Computed values

RuSi [Pm$\bar{3}$m], strained along the (111) plane normal, no lateral cell relaxation / r²SCAN (remark: past the first instability in r2SCAN) / in-plane normal stress component parallel to [1$\bar{1}$0] at the stress maximum (positive if tensile): 32.8 GPa / in-plane normal stress σ ⊥ [1$\bar{1}$0] at σ$_{max}$ (+ for tension): 32.8 GPa / minimum Ru–Si distance at maximum stress among atoms that are neighbors in the unstrained crystal: 2.71 Å / length of the longest original Ru–Si bond at the stress maximum: 3.89 Å / shortest Ru–Ru bond length at peak stress among bonds present in the unstrained crystal: 3.52 Å / largest separation of initially neighboring ruthenium atoms at the highest stress reached: 3.52 Å